Computed values

HISS run on low quartz (SiO₂), S–H defect pair (S_O–Hᵢ), net spin 1 μB at charge +2 and 0 μB at charge +1, in a metastable form at charge +1 (remark: the same atoms are lower as another defect; the pair isn't bound at some charges; this method missed its lab check) finished: transition level above valence band (+2/+1) = 0.90 eV, transition level below conduction band (+2/+1) = 8.08 eV
hybrid DFT (HSE06) run on alpha-Al₂O₃ (#167), Fe interstitial defect, in its lowest form at each charge (remark: the spin is unsure; not checked against measurements) finished: transition level above valence band (+3/+2) = 1.93 eV, pressure coefficient of the transition level's height above the valence band (+3/+2) = -21 meV/GPa, pressure coefficient of the transition level's depth below the conduction band (+3/+2) = 73 meV/GPa
DD-RSH-CAM run on anosovite-type Ta₃N₅, Ir at the Ta position, on the 8f site with 6 N neighbours at a mean 2.09 Å (remark: spin-orbit coupling matters here, and is left out; less sure for a partly filled d or f shell; a charge may not be stable; an unsure finite-size correction) finished: transition level above valence band (+6/+5) = 0.13 eV, transition level below conduction band (+6/+5) = 2.18 eV
hybrid DFT (HSE06) run on Si, In–Sn defect pair (In_Si–Sn_Si), net spin 1 μB at charge 0 and 0 μB at charge -1 (remark: the pair isn't bound at some charges) finished: transition level above valence band (0/-1) = 0.37 eV, transition level below conduction band (0/-1) = 0.77 eV
G0W0@r2SCAN + r2SCAN+rVV10 relaxation energies run on AlGaSb₂ (#115), As at the Ga position, an ordered alloy (remark: a charge may not be stable; spin-orbit coupling matters here, and is left out; not converged with the cell's size; not checked against measurements) finished: transition level above valence band (+2/+1) = 0.17 eV
DD-PBE0 on r2SCAN geometries run on Co interstitial in a-TiSi₂O₆, mean over cells' lowest sites (remark: not checked against measurements; a learned potential made the glass; an electronic state is unsure; charge or spin leaves the guest in some cells; this method may prefer other sites) finished: transition level above valence band (+1/-1) = 5.78 eV
DFT (r2SCAN) run on an extra Ru atom in amorphous As2Se3, mean over cells' lowest sites (remark: not checked against measurements; a learned potential made the glass; the guest binds to a flaw of the glass in some cells; inside a band) finished: transition level above valence band (+4/+2) = -0.27 eV
DD-RSH-CAM run on Zn₃MgSe₄ (#215), B at the Se position, an ordered alloy finished: transition level above valence band (-1/-2) = 2.71 eV, transition level below conduction band (-1/-2) = 0.66 eV
hybrid DFT (HSE06) run on cubic Sc₂O₃ (#206), Pd interstitial defect (remark: a lower state may be missing; less sure for a partly filled d or f shell; a charge may not be stable; the host's gap may be too narrow; this method missed its lab check) finished: transition level above valence band (+4/+3) = 1.07 eV, transition level below conduction band (+4/+3) = 4.64 eV, transition level above valence band (+3/+2) = 1.30 eV, transition level below conduction band (+3/+2) = 4.42 eV
hybrid DFT (HSE06) run on baddeleyite-type HfO₂, Al–W defect pair (Al_Hf–W_Hf), in its lowest form at each charge (remark: its two charges lie on unlike sites or axes; not checked against measurements) finished: transition level above valence band (+1/0) = 3.22 eV, pressure coefficient of the transition level's height above the valence band (+1/0) = -1 meV/GPa, pressure coefficient of the transition level's depth below the conduction band (+1/0) = 2 meV/GPa
DD-r2SCAN run on AlN, Mo at the Al position, net spin 4 μB at charge -1 and 5 μB at charge -2 finished: transition level above valence band (-1/-2) = 5.57 eV, transition level below conduction band (-1/-2) = 1.07 eV
HISS run on bixbyite In2O3 (Ia-3), Se on O's site, net spin 0 μB at charge +4 and 1 μB at charge +3 (remark: it has rearranged away from the named sites; one charge is never the lowest (negative U); this method missed its lab check) finished: transition level above valence band (+4/+3) = 2.60 eV, transition level below conduction band (+4/+3) = 0.94 eV